amorphous LaAlO3, reaction La-O + NH3 → La-NH2 + H-O of one molecule with one La-O bond, at one 2.28 Å bond picked for a low transition state, with the attacked La bonded to 6 O, and the leaving O to 3 La at angles of 103° and 114° to the bond, in the product | r2SCAN+rVV10 (remark: a learned potential made the glass; other bonds change too; the attacked bond doesn't fully break) | Bader charge of the attacked La 2.14 e | Bader charge of the leaving O -1.32 e | Bader charge of the molecule's N -1.58 e | Bader charge of the transferred H 0.59 e